At the transition-state theory on r2SCAN+rVV10 level, the reaction O-H* + Ru(tmm)(CO)3 → O-Ru(CO)3(tmm·H)* (Ru(tmm)(CO)3 = tricarbonyl(trimethylenemethane)ruthenium) at a full inhibitor layer of CF3COOH (bound by CF3COOH + OH* → C2O2F3* + H2O; 3.4 per nm²) on amorphous SiO<sub>2</sub> with 4.1 OH/nm² (10 Pa gas pressure, 1.45 nm² cell) (remark: not checked against measurements; a higher saddle may lie on the way; from a constrained structure, not a true saddle; one patch of a glass that a learned potential made; the product can fall back, so it assumes a further step that takes 1 s; the slab has a lower form; with estimated vibrations) shows a log10 of the net turnover frequency in s⁻¹ at 150 °C, neglecting competing reactions of -25.8, a log10 of the net turnover frequency in s⁻¹ at 250 °C, neglecting competing reactions of -23.6 and a log10 of the net turnover frequency in s⁻¹ at 350 °C, neglecting competing reactions of -22.1.